## a-HfO₂ slab with 6.7 surface OH per nm², reaction O-H* + HfCl4 → O-HfCl3* + HCl at a full inhibitor layer of hexafluoroacetylacetone (enol) (bound by Hhfac + OH* → C5HO2F6* + H2O; 2.5 per nm²), less one molecule per cell,, 10 Pa gas pressure, 1.19 nm² cell
transition-state theory on r2SCAN+rVV10 results
remark: not checked against measurements; one patch of a glass that a learned potential made; the reference layer relaxed to a lower form; with estimated vibrations
log10 of the rate constant of desorption of the gaseous product in s⁻¹ (250 °C): 9.3
log10 of the reaction probability per collision (250 °C): 0.0